First-principles data

| Crystal | Space group | Case | Functional | Remark | Result |
|---|---|---|---|---|---|
| HfCuSiAs | P4/nmm | (100) surface, 7.2 Å film | AM05 | doubtful: it includes the strain energy of another functional's geometry | surface energy γ 1.92 J/m2 |
| CaIrNiP2 | I-4m2 | - | DFT (LDA) | - | DOS within ~0.2 eV of EF 0.636 states/eV per atom |
| HfCrAlC | P-6m2 | neutral Al(i), supercell size: 32 atoms, reference: pure elements | r²SCAN+rVV10 | doubtful: it includes the strain energy of another functional's geometry | formation energy E_f 0.76 eV |
| Cd6Zn2SSe7 | P3m1 | neutral S interstitial, 48-atom cell | HLE16 | - | calculated width of the largest electronic gap close to EF 1.568 eV; calculated energy gap between occupied and unoccupied states 1.568 eV |
| ordered NbAs0.5P0.5 | C2 | Si(P) (site 2 of 2), 1-in-9 replacement | MACE-MPA-0+D3(BJ) (machine-learned potential) | - | energy of substitution 1.18 eV |
| GaB2P3 | Cm | As(P) (site 2 of 6), 1-in-12 replacement | AM05 | doubtful: it includes the strain energy of another functional's geometry | energy of substitution 0.58 eV |
| Mg2La3Cd | Amm2 | - | SCAN | - | DOS within ~0.4 eV of EF 0.937 states/eV per atom |
| Nb5Te4 | I4/m | Al substituting for Nb (7-fold site), 10% Al | DFT-r2SCAN | - | lattice parameter c 3.909 angstrom; mean distance between the dopant and its 7 nearest neighbours 2.811 angstrom; relative change in volume per atom 4.753 % |
| Mg3VRh4 | R-3m | (10-10) surface, 6.2 Å film | DFT-HSE06 | - | calculated electronic band gap 0.00 eV |
| SnSb2Te4 | R-3m | Se(Te) (3-fold site), 1-in-16 replacement | optB88-vdW | doubtful: it includes the strain energy of another functional's geometry | energy of substitution -0.14 eV |
| SrCd2Ge2 | I4/mmm | (100) surface, film 8.9 angstroms in thickness | DFT-PBEsol | - | surface energy γ 0.77 J/m2 |
| TiTaNb3 | P-1 | neutral Ti(Nb) (next to 4 Nb, 2 Ta and 2 Ti), supercell size: 30 atoms, reference: pure elements | r²SCAN+SOC | doubtful: it includes the strain energy of another functional's geometry | formation energy E_f 0.16 eV |